Calculated properties

compound & symmetry & functional & distance to the next valence band [eV] \\
\hline
CsScF4 & Cmcm & DFT-r2SCAN & 0.00 \\
KSbSeS & No. 5 & r2SCAN+rVV10 & 0.46 \\
RbSnSeS2 & No. 2 & r2SCAN+rVV10 & 0.52 \\
Al16Si2B6O37 & C2/m & DFT-r2SCAN & 0.26 \\
NaDyP2S6 & No. 2 & DFT-r2SCAN & 0.07 \\
Cs4As2O5 & Cm & r2SCAN+rVV10 & 0.67 \\
tysonite-type bismuth trifluoride & - & DFT-r2SCAN & 0.00 \\
RaPb3Cl8 & No. 221 & r2SCAN+rVV10 & 0.00 \\
Sr3AsN & Pnma & r2SCAN+rVV10 & 0.00 \\
Ba2Al6O11 & No. 58 & DFT-r2SCAN & 0.00 \\
Rb2KTbF6 & No. 14 & DFT-r2SCAN & 0.00 \\
La2OS2 & No. 36 & DFT-r2SCAN & 0.00 \\
KIn2GaBr4 & No. 10 & r2SCAN+rVV10 & 0.91 \\
GeSiON2 & No. 4 & DFT-r2SCAN & 0.11 \\
Rb2Ga2Sb2O7 & No. 164 & DFT-r2SCAN & 0.03 \\
C11H10AgN3O3 & No. 13 & r2SCAN+rVV10 & 0.00 \\
C2H10N2O6P2Zn2 & No. 14 & r2SCAN+rVV10 & 0.00 \\
Ca2AlNbO6 & No. 87 & DFT-r2SCAN & 0.00 \\
Cs2RbInAs2 & No. 72 & r2SCAN+rVV10 & 0.03 \\
Rb2HfSi2O7 & No. 11 & DFT-r2SCAN & 0.01 \\
Cu4Mo5O17 & No. 2 & DFT-r2SCAN & 0.01 \\
Li2ErTmS4 & No. 10 & DFT-r2SCAN & 0.03 \\
C2H6AuO2PS2 & No. 2 & r2SCAN+rVV10 & 0.27 \\
Bi3AsTe3 & No. 11 & r2SCAN+rVV10 & 0.08 \\